Computed values

DD-RSH-CAM gives CoC6N6H3 in P-31m a calculated smallest direct gap of 9.686 eV.